{"compound": "V2N", "space_group": "P-31m", "system": "dissolved Ir, rich limits set by the pure elements or spontaneous vacancies, ignoring other compounds", "method": "r²SCAN", "remark": "not checked against measurements", "equilibrium activation energy of diffusion as an interstitial, from its most stable site (V-rich) [eV]": 4.55, "equilibrium activation energy of diffusion as an interstitial, from its most stable site (N-rich) [eV]": 6.19}
{"compound": "amorphous In-Ga-Zn-O (In:Ga:Zn = 1:3:6)", "system": "O atom (neighbours Zn at 1.92 Å (which has 4 O), Zn at 1.94 Å (4 O), In at 2.02 Å (4 O)), pristine, quenched model 7, 1 eV broadening, energies calibrated against the measured ZnO peak", "method": "r²SCAN with half a core hole", "remark": "such values missed their lab check; a learned potential made the glass", "onset of the O K-edge absorption (where the cross-section reaches 0.25 Mb) [eV]": 531.16, "centroid of the O K-edge absorption (over 528 to 548 eV) [eV]": 538.63, "peak energy of the O K-edge absorption (1st of 2 peaks) [eV]": 536.8, "peak energy of the O K-edge absorption (2nd of 2 peaks) [eV]": 542.9}
{"compound": "amorphous In-Zn-O with In:Zn = 2:1", "system": "O atom (bonded to 1 In and 3 Zn at 1.90 to 2.18 Å), pristine, quenched model 4", "method": "r²SCAN with semicore states", "remark": "such values missed their lab check; a learned potential made the glass", "quadrupole coupling C_Q of ¹⁷O [MHz]": 1.77}
{"compound": "an extra Be atom in fluorosilicate glass (SiOF) with 7% F", "system": "charge 0, mean over cells", "method": "r²SCAN", "remark": "the glass is a bond-switching model; charge or spin leaves the guest in some cells", "Bader charge of Be (at the transition state of migration) [e]": 1.77, "net spin moment (at the transition state of migration) [μB]": 0.0, "distance from Be to its nearest atom (at the transition state of migration) [Å]": 1.45, "strain energy of the glass (at the transition state of migration) [eV]": 11.12}
{"compound": "periodic bulk crystal of ScF3", "space_group": "Pm-3m", "system": "etch reaction ScF3(s) + CH3SH(g) → ScF2(SCH3)(g) + HF(g)", "method": "ωB97M-V//r²SCAN+rVV10", "remark": "only r2SCAN+rVV10 has a lab check's verdict", "overall reaction energy per atom removed [eV]": 4.75}
{"compound": "atomic C adsorbed on Al/Co-terminated CoAl(110) precovered with 6.6 AlCl per nm²", "system": "0.91 nm² cell", "method": "rev-vdW-DF2", "net Bader charge on the adsorbate [e]": -1.59, "work function change on adsorption [eV]": -0.07, "highest harmonic wavenumber of the adsorbate [cm-1]": 871}
{"compound": "hydrogen interstitial defect in amorphous In-W-Zn oxide of metal composition In:W:Zn = 3:1:2", "system": "155-atom supercell, sample 5, EF at the CBM, referenced to ½H2", "method": "HSE06 (relaxed in HSE06)", "remark": "a learned potential made the glass; the activation energy is too high, to judge by measurements on In-Ga-Zn oxides", "lowest formation energy plus long-range migration barrier (charge +1) [eV]": 0.71}
{"compound": "nitrogen on the oxygen site with added fluorine near the interface of a-HfO2 on a-In2O3", "system": "0.6 Å deep in a-In2O3, measured from interface 1", "method": "HISS", "remark": "one site in one model; a metastable level in HSE06; the glass itself may hold the carrier; includes a wider rearrangement of the stack; its depth differs with its charge; the same calculation in HSE06 missed its lab check", "transition level above valence band of amorphous In2O3 (+2/+1) [eV]": 2.72, "transition level above valence band of amorphous In2O3 (+1/0) [eV]": 2.73, "transition level above valence band of amorphous In2O3 (0/-1) [eV]": 2.76}
{"compound": "a 6-atom Ni cluster on monolayer 1T-PtSe2", "system": "unreacted with the surface", "method": "rev-vdW-DF2", "remark": "the same calculation in r2SCAN+rVV10 missed its lab check; a larger cell may hold a lower, longer shape; rests on an intact structure that is metastable against reacting with the surface; the flat form isn't level", "energy of the heaped or upright form less the flat-lying form [eV]": -0.40}
{"compound": "aqueous complexation reaction [Rh(NH3)3(H2O)3]3+ + NH3 = [Rh(NH3)4(H2O)2]3+ + H2O", "method": "DLPNO-CCSD(T)/CBS//B3LYP-D4 plus ωB97M-V/SMD solvation with no outer waters", "remark": "the same calculation in ωB97M-V/SMD missed its lab check; the method's mean absolute error on like measurements is 9.5 log units", "log10 of the binding constant at 25 °C": 11.6}
{"compound": "Ag in place of one Ta atom 0.9 Å below the N-terminated ε-TaN(10-11) surface", "method": "rev-vdW-DF2", "remark": "this method missed its lab check on pure metals; a host atom moved far off its site", "substitution energy (Ag taken from solid Ag, Ta returned to solid Ta) [eV]": 2.69, "segregation energy (from the like site 3.3 Å deep, negative if this site is favored) [eV]": -2.03}
{"compound": "WS2", "system": "recoiling S atom, 2H polytype, bonded to 3 W, 150-atom cell at 0 K, at r2SCAN+rVV10's lattice, kicked along [-1 0.04 0.96 0.42], 4° from pointing at a bonded neighbour, on a line that passes 0.2 Å from the W atom 2.4 Å ahead, one trajectory after a recoil of 17.2 eV", "method": "r²SCAN molecular dynamics", "number of vacant S sites left": 1, "number of vacant W sites left": 0.00, "number of atoms left out of place (interstitial, shifted or on another element's site)": 1, "number of atoms that took a like atom's site": 0.00, "final distance of the struck atom from its site [Å]": 5.2}
{"compound": "the gas-phase protolysis Ti(OH)2Br2 + H2O → Ti(OH)3Br + HBr", "method": "ωB97M-V//ωB97X-D3(BJ)", "Eckart tunneling factor at the highest transition state (100 °C)": 1.3, "Eckart tunneling factor at the highest transition state (200 °C)": 1.2, "Eckart tunneling factor at the highest transition state (300 °C)": 1.1, "Eckart tunneling factor at the highest transition state (400 °C)": 1.1}
{"compound": "amorphous In-Ga-O with In:Ga = 3:1", "system": "O atom (bonded to 4 In at 2.09 to 2.26 Å), pristine, quenched model 5", "method": "LAK on r²SCAN geometries", "remark": "such values missed their lab check; a learned potential made the glass", "quadrupole coupling C_Q of ¹⁷O [MHz]": -1.71}
{"compound": "α-cristobalite SiO2(101) with 4.9 OCH3 per nm²", "system": "etch step (*O)3Si(OCH3) + HF(g) → (*O)3SiF + CH3OH(g) (HF replacing OCH3), 1.63 nm² surface cell", "method": "RPBE//r²SCAN+rVV10", "remark": "r2SCAN+rVV10 missed its lab check on barriers", "activation barrier (from the adsorbed state) [eV]": 1.31, "transition-state energy (relative to the separated reactants) [eV]": 1.16, "reverse barrier (from the adsorbed products) [eV]": 1.62}
{"compound": "Ge DB (Ge_2Si back-bonded) near SiO2/relaxed Si0.25Ge0.75(001)", "system": "0.5 Å into the Si0.25Ge0.75 from interface 2, total charge 0, reaction: Ge• + NH3 → Ge-NH2 + H", "method": "r²SCAN + transition-state theory with a kT/h prefactor", "remark": "one path at one site in one model; the bonds that change differ from those named; the released atom ends up bonded, not free; not checked against measurements", "log10 of the zero-point-corrected reverse rate per second (at 125 °C)": 8.7, "log10 of the zero-point-corrected reverse rate per second (at 400 °C)": 10.7}
{"compound": "bilayer of H-MoSTe (Te-Mo-S from the bottom) on H-MoSTe (S-Mo-Te from the bottom) in AbA CbC stacking", "system": "stacking listed bottom to top, anions in uppercase", "method": "LDA", "remark": "not checked against measurements", "energy relative to AbA BaB stacking [meV per unit cell]": 64.72, "interlayer spacing between the facing atomic planes [Å]": 3.809, "interlayer shear mode of rigid layers [cm-1]": 2.9, "interlayer breathing mode of rigid layers [cm-1]": 22.8}
{"compound": "bare Co(0001)", "system": "band of the C-C stretch of CH bonded to two C (mixed with the bend of CH bonded to two C and Co; the highest in wavenumber of 4 such; 2 modes per cell) at the reacting site after the step aniline → NHPh* + H* (aniline dissociates at a bond to H), 0.8 nm² cell", "method": "rev-vdW-DF2", "remark": "such values missed their lab check in r2SCAN+rVV10; the product may have lower forms", "harmonic wavenumber (intensity-weighted mean) [cm-1]": 1418}
{"compound": "O interstitial near the HfO2–Si(001) interface", "system": "0.6 Å into the Si from interface 1, the upper (001) face of Si against HfO2, bonded to 2 Si at charge 0, bonded to 1 Hf + 1 Si at charge -2", "method": "HSE06", "remark": "one site in one model; shallow levels aren't counted", "stable charge across the gap of Si [e]": 0.00}
{"compound": "a-Al2O3/(-201) β-Ga2O3 heterostructure", "system": "Al atom (bonded to 4 O at 1.80 to 1.88 Å; 1.9 Å from the defect's centre; 4.1 Å into the amorphous Al2O3 from the interface) at an O vacancy (charge +1; spin moment 1 μB; 4.4 Å into the amorphous Al2O3 from the interface) in a stack", "method": "PBEsol ΔSCF on HSE06 geometries", "remark": "atoms' shifts narrowly missed their lab check; one small model of the interface; the glass has partly ordered; the frozen core made Al's shifts 12% off in test molecules", "initial-state part of the Al 2p shift (relative to the mean line inside the amorphous Al2O3 without the defect) [eV]": 0.69, "final-state (screening) part of the Al 2p shift (relative to the mean line inside the amorphous Al2O3 without the defect) [eV]": -0.59}
{"compound": "a-InGaZnO4 (6.9 OH/nm²)", "system": "band of the Ga-O stretch of OH bonded to Ga and In (2 modes per cell) at the reacting site after the step O-GaMe2* + H2O → O-GaMe(OH)* + CH4 (earlier: GaMe3 binds at O-H and loses Me as CH4), cell area 1.2 nm²", "method": "r²SCAN+rVV10", "remark": "not checked against measurements; one small patch, and a learned potential made the glass; the product may have lower forms", "infrared intensity (per cell, field normal to the surface) [km/mol]": 75}
{"compound": "Si–O bond-breaking step in the wet etching of SiO2 (modeled by the Si(OSiH3)2(OH)-OSiH3 cluster) by aqueous HF with H3PO4", "system": "3 additional explicit water molecules, 1 M preassociated etchant, associative pathway", "method": "ωB97M-V/C-PCM//B3LYP-D4", "remark": "this method missed its lab check", "Gibbs energy of the first intermediate relative to the separated reactants (adduct, 25 °C) [kJ/mol]": 43.0}
{"compound": "W", "space_group": "Pm-3n, No. 223", "system": "A15 crystal, shear plane (001), shear direction [110], cell otherwise free to relax", "method": "r²SCAN", "remark": "the structure may change to another form before the highest stress; past the first instability in r2SCAN", "true shear stress (at 29.8% shear strain) [GPa]": 21.5, "true shear stress (at 31.5% shear strain) [GPa]": 21.5, "true shear stress (at 35% shear strain) [GPa]": 22.0, "true shear stress (at 38.5% shear strain) [GPa]": 22.8, "true shear stress (at 42% shear strain) [GPa]": 23.2, "true shear stress (at 43.8% shear strain) [GPa]": 22.8}
{"compound": "hexagonal La2O3", "space_group": "P-3m1, No. 164", "system": "zirconium–vacancy complex (Zr_La–V_O), charge +2, spin 1/2, on the O site with 4 La at a mean 2.39 Å, about C3v symmetry, nucleus: O with 1 Zr at 2.14 Å and 3 La at 2.40 to 2.49 Å, 2.4 Å from the atom with the most spin, mean of 3 alike", "method": "r²SCAN on HSE06 geometries", "remark": "in a test radical the isotropic part was over 25% off the all-electron value", "isotropic ¹⁷O hyperfine coupling a [MHz]": -4.60, "axial ¹⁷O hyperfine coupling b (A∥ = a + 2b) [MHz]": -1.47}
{"compound": "AlRu", "space_group": "Pm-3m, No. 221", "system": "substitutional-interstitial Ti-C pair (Ti on the Al site), CsCl prototype, 108-site cell, d = 1.98 Å, non-overlapping host neighbour shells, C neighbours: 1 Al + 4 Ru", "method": "r²SCAN", "change in the relaxation volume on pairing [Å³]": 0.5, "largest displacement of a host atom [Å]": 0.44, "Bader charge of Ti [e]": 1.41, "shortest Ti-Ru distance [Å]": 2.44, "displacement of Ti off the lattice site [Å]": 0.47, "Bader charge of C [e]": -1.33}
{"compound": "the second transition state in the aqueous oxidation of the Ge-Ge bond of Ge(OGeH3)2(GeH3)-GeH3 (a cluster model of germanium under its native oxide) by H2O2", "system": "3 further explicit waters, etchant at 1 mol/L, multistep oxidation; at this point: Ge-O forms, Ge-Ge breaks and O-O breaks", "method": "ωB97M-V/SMD//B3LYP-D4", "Ge-Ge Wiberg bond order (bond to the leaving group)": 0.74, "intrinsic atomic orbital charge on the central Ge [e]": 0.98, "intrinsic atomic orbital charge on the leaving Ge [e]": 0.29}
{"compound": "the aqueous cleavage of the Ge-Si bond of GeH2(SiH3)-SiH3 (a cluster model of SiGe) by F⁻", "system": "1 further explicit water, etchant at 1 mol/L, direct path with no adduct", "method": "PBE0-D3(BJ)/SMD//B3LYP-D4", "remark": "this method missed its lab check; the change with temperature is unreliable; with so few waters the barrier may be far off; ωB97M-V's barriers for Ge and SiGe are far above those from measured etch rates", "log10 of the Eyring rate per bond in s⁻¹ (80 °C, 1 mol/L of etchant)": -8.5}
{"compound": "zinc-blende AlAs", "space_group": "F-43m", "system": "O on As's site, net spin 0 μB at charge +1 and 1 μB at charge 0", "method": "HISS", "remark": "such values missed their lab check", "vertical emission energy if radiative (electron capture at charge +1) [eV]": 0.30, "vertical photoionization energy (electron release from charge 0) [eV]": 1.32, "vertical emission energy if radiative (hole capture at charge 0) [eV]": 1.06, "vertical photoionization energy (hole release from charge +1) [eV]": 2.08}
{"compound": "fluorinated wurtzite-phase ZnO(10-10) carrying 11.9 F/nm²", "system": "O atom (in C5HF6O2; bonded to C, and to 2 Zn of the surface) of reacted hexafluoroacetylacetone (enol) (split into C5HF6O2 (on Zn) and H (on O)), adsorbed at an areal density of 0.75/nm²", "method": "PBEsol ΔSCF on r²SCAN+rVV10 geometries", "remark": "not checked against measurements; the surface is metastable, as it has a lower form; other products may be lower", "core-level O 1s binding-energy shift (relative to O bonded to C in gaseous Hhfac) [eV]": -0.45}
{"compound": "V_In close to the interface of Al2O3 and In-terminated InP(001)", "system": "interface 1 (Al2O3 on the upper cation-terminated (001) face of InP), 0.2 Å into InP, bonded to 3 O + 2 P", "method": "r²SCAN", "remark": "one site in one model; the defect moves or rebonds away from this site; includes a wider rearrangement of the stack; not converged with the cell's size; the same calculation in HSE06 missed its lab check", "transition level above valence band of InP (+1/-3) [eV]": 0.97}
{"compound": "one sulfur atom incorporated on the titanium sublattice of Ti5Si3 at 0.2 Å below the Si/Ti-terminated (0001) face", "system": "S moves off-site on relaxation", "method": "RPBE on rescaled rev-vdW-DF2 geometries", "remark": "the same calculation in rev-vdW-DF2 missed its lab check on pure metals", "substitution energy (S taken from gaseous H2S minus H2, Ti returned to solid Ti) [eV]": -0.46, "segregation energy (from the like site 5.1 Å deep, negative if this site is favored) [eV]": -1.31}
{"compound": "interstitially incorporated H close to where the Al2O3 film meets the 4H-SiC(0001) substrate", "system": "0.4 Å into the amorphous Al2O3 from interface 2, the C face, (000-1), of 4H-SiC against Al2O3, bonded to 1 C at charge +1, bonded to 1 C at charge -1", "method": "TASK", "remark": "one site in one model; shallow levels aren't counted; includes a wider rearrangement of the stack", "stable charge across the gap of 4H-SiC [e]": -1}